Computed values

At the DD-RSH-CAM level, interstitial Zn in tungstic oxide (WO<sub>3</sub>) (P2<sub>1</sub>/c) (remark: a lower state may be missing; a less sure level; this method missed its lab check) shows a (2+/+) defect level above the top of the valence band of 3.48 eV and a (2+/+) defect level below the bottom of the conduction band of 0.39 eV. According to CCSD(T)//ωB97X-D3(BJ), the gas-phase EI fragmentation Ta(OH) + e⁻ → [OH]⁺ + Ta + 2e⁻ (remark: not checked against measurements; includes a large, rough spin-orbit shift; spin-contaminated; an atom's spin-orbit lowering may be too small) has a thermochemical threshold at 0 K of 17.72 eV.